Calculated properties

## MnSb2O6 [P42/mnm], (100) surface
DFT-r2SCAN results
surface energy per unit area: 1.27 J/m^2